{"formula": "rocksalt cesium bromide", "sg": "Fm-3m, No. 225", "xc": "HSE06", "calculated energy gap [eV]": 5.57, "experiment": "CsBr (Pm-3m): band gap 7.3 eV"}
{"formula": "rhombohedral Ti2AsPo2", "sg": "R-3m, No. 166", "xc": "r2SCAN", "intrinsic resistivity at 300 K [μΩ·cm]": 62.4}
{"formula": "Tc3C", "sg": "P63/mmc", "xc": "r2SCAN", "heat of formation [eV atom⁻¹]": 0.19}
{"formula": "rhombohedral Ni3CdBiS2", "sg": "R-3m, No. 166", "xc": "PBEsol", "electrical resistivity due to phonon scattering at room temperature along the least resistive direction [μΩ·cm]": 17.67, "ratio of the largest to the smallest principal resistivity": 8.50, "resistivity due to phonon scattering at 77 K, calculated with Ziman's formula [μΩ·cm]": 4.32, "phonon-limited TCR at room temperature [% per K]": 0.36, "electron momentum relaxation time at room temperature (Drude model) [fs]": 16.1, "unscreened plasma energy ħω_p calculated with the PBEsol functional [eV]": 3.48}
{"formula": "monoclinic ZrSe2S", "sg": "P2_1/m, No. 11", "xc": "HSE06+D3", "calculated smallest direct band-gap energy Eg,dir [eV]": 1.17, "volumetric mass density [g/cm³]": 5.30}
{"formula": "rhombohedral LiCdInS2", "sg": "R3m, No. 160", "xc": "PBEsol", "net magnetization [μ_B/atom]": 0.00}
{"formula": "cubic TlCl (thallium chloride)", "sg": "Pm-3m, No. 221", "xc": "r²SCAN+rVV10", "min ω_opt(Γ) [1/cm]": 61, "highest zone-centre vibrational frequency including the LO shift [1/cm]": 169, "polar coupling factor 1/ε(∞) − 1/ε(0)": 0.170}
{"formula": "monoclinic Ba16Re6O37", "sg": "C2/m, No. 12", "xc": "r2SCAN", "net magnetization [μ_B/atom]": 0.00}
{"formula": "SrPd2As2", "sg": "I4/mmm", "xc": "r²SCAN, from the optical spectrum", "plasma frequency of the Drude term [eV]": 4.86}
{"formula": "monoclinic WOBrCl", "sg": "C2/m, No. 12", "xc": "r²SCAN+rVV10", "net magnetization [μ_B/atom]": 0.00}
{"formula": "rhombohedral Mg2TiSiO6", "sg": "R3, No. 146", "xc": "r2SCAN", "static dielectric constant ε0": 13.5}
{"formula": "CsCl-type RhZn", "xc": "r2SCAN", "300 K resistivity of 8-nm-wide square nanowires calculated with the r²SCAN functional [μΩ·cm]": 15.2}
{"formula": "tetragonal Mg2TiNiH6", "sg": "P4/mmm, No. 123", "xc": "r²SCAN+rVV10, from the optical spectrum", "plasma frequency of the Drude term [eV]": 3.50}
{"formula": "FeP4", "sg": "C2221", "xc": "r2SCAN", "clamped-ion dielectric permittivity ε(∞)": 17.28, "min. optical phonon freq. [1/cm]": 176, "highest zone-centre vibrational frequency including the LO shift [1/cm]": 527, "average transverse effective charge of iron [e]": -5.84, "largest principal refractive index": 4.24}
{"formula": "monoclinic SrCdSi2O6", "sg": "C2/c, No. 15", "xc": "r2SCAN", "volumetric mass density [g/cm³]": 4.60, "formation energy ΔEcp relative to the most competing phases [meV atom⁻¹]": 15, "E_coh [eV atom⁻¹]": 5.73}
{"formula": "tetragonal YTl6H", "sg": "P4/nmm, No. 129", "xc": "r²SCAN+rVV10", "signed spin polarisation of the current (majority +, minority −) [%]": 0.0, "rms Fermi velocity [10⁵ m/s]": 7.47, "lowest intraband plasma frequency over all polarization directions [eV]": 2.65, "ρ0λ [10⁻¹⁶ Ω m²]": 17.3, "minimum ρλ over the transport axes [10⁻¹⁶ Ω m²]": 13.1, "ρλ figure of merit along the least favorable axis [10⁻¹⁶ Ω m²]": 48.8}